Simulation summary

Calculations on a (100) slab of BaMgAu₂Zn (I4̄m2) (4.3 Å film) with r2SCAN+SOC yield a vacuum work function of 2.82 eV.